Simulation summary

Sc(CH3NCH2)(N(CH3)2) adsorbed on Sc/Si-terminated ScSi(010) (axes c < a < b) was studied in r²SCAN+rVV10//rev-vdW-DF2 (remark: the same calculation in rev-vdW-DF2 missed its lab check), where its reaction energy to form it from solid scandium and gaseous CH4, NH3 and H2 equals 1.23 eV.
A neutral Ni-site vacancy (V_Ni) in trigonal Ni2Al3 (P-3m1) was studied in RPBE on r²SCAN geometries (remark: not checked against measurements), where its formation energy referenced to bulk Ni equals 1.93 eV.
CH3C on Rh(100) was studied in r²SCAN+rVV10//rev-vdW-DF2 (remark: the same calculation in rev-vdW-DF2 missed its lab check), where its formation energy relative to CH4(g) and H2(g) equals 0.79 eV.
atomic Si adsorbed on Si-terminated NiSi2(111) precovered with 15.6 Si per nm² (slab area 1.15 × 10⁻¹⁴ cm² per cell) was studied in rev-vdW-DF2 (remark: this method missed its lab check on clean surfaces; the surface itself rearranges), where its formation energy relative to SiH4(g) and H2(g) equals 0.73 eV and its ΔΔE_ads vs. clean surface (positive = weaker binding) equals 0.86 eV.
CH2CH(CH2)N on Al-terminated NiAl(100) was studied in r²SCAN+rVV10//rev-vdW-DF2 (remark: the same calculation in rev-vdW-DF2 missed its lab check), where its formation energy (gas-phase references: CH4, NH3, H2) equals 1.25 eV.
Within r²SCAN+rVV10//rev-vdW-DF2, HCO on CH3/Ru(0001) at a precoverage of 5.9 CH3/nm² (slab area 1.02 × 10⁻¹⁴ cm² per cell) (remark: the same calculation in rev-vdW-DF2 missed its lab check on clean surfaces; an adsorbed state may be short-lived) is found to have a formation energy (gas-phase references: CH4, H2O, H2) of 1.39 eV and a ΔΔE_ads vs. clean surface (positive = weaker binding) of 0.16 eV.
Within r²SCAN+rVV10//rev-vdW-DF2, SiH3SiH2 adsorbed on Si-terminated CoSi2(111) precovered with 0.7 iPr-dad per nm² (1.49 nm² cell, iPr-dad: 1,4-diisopropyl-1,4-diazabutadiene) (remark: the same calculation in rev-vdW-DF2 missed its lab check on clean surfaces) is found to have a formation energy relative to SiH4(g) and H2(g) of -1.20 eV.
Within RPBE//rev-vdW-DF2, Mo(CH2CHCH2)3 on Mo(110) with 9.1 preadsorbed O atoms per nm² (slab area 1.75 × 10⁻¹⁴ cm² per cell) (remark: the same calculation in rev-vdW-DF2 missed its lab check on clean surfaces) is found to have an E_f [reference phases: Mo(s), CH4(g), H2(g)] of 11.64 eV and a ΔΔE_ads vs. clean surface (positive = weaker binding) of 2.30 eV.
Within rev-vdW-DF2, an adsorbed H atom on Si-terminated tetragonal WSi2(112) in the presence of preadsorbed N (9.6 atoms nm⁻²) (slab area 1.24 × 10⁻¹⁴ cm² per cell) (remark: this method missed its lab check on clean surfaces; the surface itself rearranges; the layer has a lower arrangement that the search missed; may include a further rebuilding of the surface) is found to have a formation energy with H2(g) as the reference state of -1.41 eV and a ΔΔE_ads vs. clean surface (positive = weaker binding) of -0.84 eV.
CH3CH(CH3)NC(CH2)NC(CH2)CH3 adsorbed on Al/Cu-terminated η2-CuAl(001) (axes b < c < a) was studied in optB88-vdW//rev-vdW-DF2 (remark: the same calculation in rev-vdW-DF2 missed its lab check), where its formation energy (gas-phase references: CH4, NH3, H2) equals 5.46 eV.
Within HISS, Ga_Hf defect near the interface between amorphous HfO2 and the amorphous InGa3Zn2O8 beneath it (5.8 Å into the amorphous HfO2 from interface 2, at a site bonded to 7 O, Fermi level at the VBM of amorphous InGa3Zn2O8, against α-Ga and hcp Hf) (remark: one site in one model; includes a wider rearrangement of the stack; a hybrid's energy for a metal is a doubtful reference; not checked against measurements) is found to have a formation energy of the defect with charge q = -1 of 8.78 eV.
SiH2CH3 adsorbed on Si-terminated tetragonal MoSi2(112) precovered with 3.6 (Cp) per nm² (1.65 nm² cell) was studied in rev-vdW-DF2 (remark: this method missed its lab check on clean surfaces; the layer rearranges into a higher form than its reference, and a lower one may exist; the search may have missed a lower arrangement of the layer), where its formation energy (gas-phase references: CH4, SiH4, H2) equals 0.17 eV.
Within hybrid DFT (HSE06), the O2 interstitial in amorphous In-Zn oxide with a cation ratio of In:Zn = 1:1 (at a site beside a void where it rests at charge 0 as a triplet O2 molecule, with O bonded to In at 2.58 Å, and O bonded to Zn at 2.19 Å, Fermi level at the conduction band minimum, against O2 gas) (remark: a learned potential made the glass; not checked against measurements, and a related check on crystals missed; without dispersion; one site in one model) is found to have a formation energy at charge -2 of 1.03 eV.
Within RPBE//rev-vdW-DF2, SiH3SiHSiH3 adsorbed on Si-terminated PtSi(011) (axes b < a < c) precovered with 5.1 F per nm² (1.58 nm² cell) (remark: the same calculation in rev-vdW-DF2 missed its lab check on clean surfaces) is found to have a formation energy relative to SiH4(g) and H2(g) of 0.93 eV and a ΔΔE_ads vs. clean surface (positive = weaker binding) of 1.28 eV.
an O vacancy close to the interface between SiO2 and 4H-SiC(1-100) (2.0 Å into the amorphous SiO2 from interface 1, at a site bonded to 2 Si, Fermi level at the VBM of 4H-SiC, against O2 molecules) was studied in HISS (remark: one site in one model; not checked against measurements), where its formation energy of the defect with charge q = +2 equals 5.90 eV and its formation energy of the defect with charge q = +1 equals 6.07 eV.
Within DFT (r2SCAN), interstitial O in amorphous In-Ga-Zn-O with an In:Ga:Zn atomic ratio of 2:3:1 (site adopting a peroxide structure at charge 0, where one O sits 1.90 Å from Ga and 2.16 Å from In, and the other 1.94 Å from Ga and 2.18 Å from Zn, electron chemical potential at the CBM, energies relative to ½O2) (remark: a learned potential made the glass; not checked against measurements, and a related check on crystals missed; one site in one model; includes a lasting rearrangement of the glass) is found to have a formation energy at charge -2 of -1.76 eV.
Within RPBE//rev-vdW-DF2, NH2/Si-terminated NbSi2(10-12) with an N precoverage of 5.9 nm⁻² (slab area 1.53 × 10⁻¹⁴ cm² per cell) (remark: the same calculation in rev-vdW-DF2 missed its lab check on clean surfaces; the surface itself rearranges; the layer has a lower arrangement that the search missed) is found to have a formation energy relative to NH3(g) and H2(g) of -0.71 eV and a ΔΔE_ads vs. clean surface (positive = weaker binding) of 0.09 eV.
interstitial O near the interface of amorphous HfO2 on amorphous InGaZn4O7 (0.3 Å into the amorphous HfO2 from interface 2, bonded to 1 O at charge +2, bonded to 1 Hf + 1 In + 1 Zn at charge -2, Fermi level at the VBM of amorphous InGaZn4O7, against O2 molecules) was studied in HISS (remark: one site in one model; the defect moves or rebonds away from this site; not converged with the cell's size; not checked against measurements), where its formation energy of the defect with charge q = 0 equals 0.82 eV.
Within r²SCAN+rVV10//rev-vdW-DF2, atomically adsorbed hydrogen on N(CH3)2-covered Al3Ta(110) (Al-terminated, initial N(CH3)2 coverage 3.6/nm²) (slab area 1.4 × 10⁻¹⁴ cm² per cell) (remark: the same calculation in rev-vdW-DF2 missed its lab check on clean surfaces) is found to have a formation energy with H2(g) as the reference state of -0.39 eV and a ΔΔE_ads vs. clean surface (positive = weaker binding) of -0.44 eV.
cyclo[CH(SiH2)CHCHCHCH] adsorbed on Si/Ti-terminated Ti5Si3(0001) was studied in r²SCAN+rVV10//rev-vdW-DF2 (remark: the same calculation in rev-vdW-DF2 missed its lab check; run without spin, with rev-vdW-DF2's change with spin added; the program warned about an electronic state; some starts fell apart, so it may be short-lived), where its formation energy (gas-phase references: SiH4, CH4, H2) equals 4.00 eV.
CHCH(CH)O on Ir(100) was studied in optB88-vdW//rev-vdW-DF2 (remark: the same calculation in rev-vdW-DF2 missed its lab check), where its formation energy (gas-phase references: CH4, H2O, H2) equals 3.00 eV.
a near-interfacial H_i defect in a heterostructure of a-Al2O3 on bixbyite In2O3(001) (2.6 Å into the bixbyite In2O3 from interface 2, bonded to 1 O at charge +1, bonded to 1 In at charge -1, Fermi level at the VBM of bixbyite In2O3, against H2 molecules) was studied in hybrid DFT (HSE06) (remark: one site in one model; not checked against measurements), where its formation energy of the defect with charge q = +1 equals -2.78 eV, its formation energy of the defect with charge q = 0 equals 2.65 eV and its formation energy of the defect with charge q = -1 equals 4.83 eV.
H_i near the SiO2/Si0.5Ge0.5(001) interface, Si0.5Ge0.5 strained to Si (5.4 Å into the amorphous SiO2 from interface 1, bonded to 1 O at charge +1, bonded to 1 Si at charge -1, Fermi level at the VBM of Si0.5Ge0.5, against H2 molecules) was studied in HISS (remark: one site in one model; not checked against measurements), where its formation energy of the defect with charge q = 0 equals 2.28 eV.
a vacant O site near the interface of the HfO2/SiO2 stack on the (001) face of Si (2.3 Å into the amorphous SiO2 from interface 3, the second interface of SiO2 with HfO2, at a site bonded to 2 Si, Fermi level at the VBM of Si, against O2 molecules) was studied in hybrid DFT (HSE06) (remark: one site in one model; not converged with the cell's size; not checked against measurements), where its formation energy of the defect with charge q = +1 equals 6.73 eV.
Cl on O's site in amorphous In-Ga-Zn oxide (In:Ga:Zn = 3:1:1) (at an O site originally bonded to Ga at 1.83 Å, In at 2.07 Å, In at 2.20 Å, Fermi level at the conduction band minimum, against ½Cl2 and ½O2) was studied in DFT (r2SCAN) (remark: a learned potential made the glass; not checked against measurements; one site in one model; includes a lasting rearrangement of the glass), where its formation energy at charge +1 equals 0.60 eV.
Ni(CH2CHCH2)Cp adsorbed on Ni/Si-terminated NiSi(111) precovered with 3.5 CH3 per nm² (slab area 1.16 × 10⁻¹⁴ cm² per cell) was studied in optB88-vdW//rev-vdW-DF2 (remark: the same calculation in rev-vdW-DF2 missed its lab check on clean surfaces), where its formation energy against Ni(CH2CHCH2)Cp(g) equals -1.33 eV and its ΔΔE_ads vs. clean surface (positive = weaker binding) equals 0.71 eV.
CH2C(N)NC adsorbed on Al/Ru-terminated RuAl(110) was studied in rev-vdW-DF2 (remark: this method missed its lab check), where its formation energy (gas-phase references: CH4, NH3, H2) equals 4.10 eV.
Within hybrid DFT (HSE06), interstitial Si near the interface of Si4O5N2 on Si(001) (1.6 Å into the Si from interface 1, bonded to 1 N + 1 O + 1 Si at charge +2, bonded to 2 Si at charge -1, Fermi level at the VBM of Si, against Si) (remark: one site in one model; its depth differs with its charge; not checked against measurements) is found to have a formation energy of the defect with charge q = +2 of 2.29 eV and a formation energy of the defect with charge q = -1 of 4.08 eV.
Co(CO)2 adsorbed on Al/Co-terminated CoAl(110) precovered with 6.6 CO per nm² (0.91 nm² cell) was studied in RPBE//rev-vdW-DF2 (remark: the same calculation in rev-vdW-DF2 missed its lab check on clean surfaces; the program warned about an electronic state; the layer rearranges into a higher form than its reference, and a lower one may exist), where its reaction energy to form it from solid cobalt and gaseous CH4, H2O and H2 equals 4.48 eV.
Within hybrid DFT (HSE06), near-interface V_Ge in a SiO2/Si0.75Ge0.25(110) stack (Si0.75Ge0.25 strained to the Si lattice) (d = 6.8 Å into Si0.75Ge0.25, interface 1, 1 Ge + 3 Si neighbours bonded to the site, E_F at VBM of Si0.75Ge0.25, Ge reference) (remark: one site in one model; not checked against measurements) is found to have a formation energy of the defect with charge q = -2 of 4.70 eV.
SiF3 adsorbed on Pt(111) was studied in r²SCAN+rVV10//rev-vdW-DF2 (remark: the same calculation in rev-vdW-DF2 missed its lab check), where its formation energy (gas-phase references: HF, SiH4, H2) equals -5.67 eV.
Within hybrid DFT (HSE06), aluminum vacancy (V_Al) in the vicinity of the Al2O3/Al0.25Ga0.75N(0001) interface (6.0 Å into the Al0.25Ga0.75N from interface 1, the Ga face, (0001), of Al0.25Ga0.75N against Al2O3, at a site bonded to 4 N, Fermi level at the VBM of Al0.25Ga0.75N, against fcc Al) (remark: one site in one model; the defect moves or rebonds away from this site; a hybrid's energy for a metal is a doubtful reference; not checked against measurements) is found to have a formation energy of the defect with charge q = +4 of 6.32 eV, a formation energy of the defect with charge q = +3 of 6.48 eV and a formation energy of the defect with charge q = +2 of 7.61 eV.